DFT results

MACE-MPA-0 (machine-learned potential) predicts that CdSiTe2 (space group P-6m2) (remark: doubtful: it includes the strain energy of another functional's geometry) has an energy of formation of 0.10 eV per atom.
PW91 predicts that sellaite (magnesium difluoride) has a mean electron mass of 0.52 electron masses.
HSEsol gives CsRbCu2Hf2N4 (space group I-42m) a calculated band gap of 1.22 eV.
LDA predicts that orthorhombic Sn2SiGeO8 (space group Cmmm, no. 65) has a hole mass (harmonic mean over directions) of 1.398 m_e.
MS2 gives tetragonal Sr2ZrHfO6 (space group P4/mmm, no. 123) (at 16 GPa) a calculated smallest direct gap of 4.157 eV.
Stillinger-Weber (force field) gives Hg4Se3Te (space group Pmm2) a shear modulus (Hill average) of 17.25 GPa, a Young's modulus (Hill average) of 46.29 GPa, a Poisson's ratio (Hill average) of 0.342, a longitudinal speed of sound in a polycrystal of 2.953 km/s, a transverse speed of sound in a polycrystal of 1.448 km/s and an elastic Debye temperature of 156.8 K.
HSE06@PBE gives a nanosheet of WSSe a calculated smallest direct gap of 2.228 eV.
MACE-MPA-0 (machine-learned potential) gives AgInS2 (space group R-3m) (on the lattice of AgBiS2) a lowest optical phonon at the zone centre (negative if imaginary) of -39.30 cm⁻¹.
GGA-PBE gives hexagonal CaMgCuS3 (space group P-6, no. 174) (+3% uniaxial strain along [0001]) a density of states within about 0.2 eV of the Fermi level of 0.473 states/eV per atom, an energy relative to the unstrained cell of 6.661 meV/atom and a uniaxial stress, positive in tension of 3.508 GPa.
LDA predicts that hexagonal PdPtSi (space group P-62m, no. 189) (on the lattice of PdNiSi) has a mean distance to the nearest neighbour of 2.310 Å and a mean distance from the Pt site to its 4 nearest neighbours of 2.294 Å.
HSE06@PBE gives monoclinic ordered Hf0.5Zr0.5Se2 (space group Pc, no. 7) (-1% biaxial strain in the (010) plane) a calculated band gap of 1.52 eV.
rVV10 predicts that cubic tungsten triselenide (space group Pm-3m, no. 221) has a lowest optical phonon at the zone centre (negative if imaginary) of -78.45 cm⁻¹.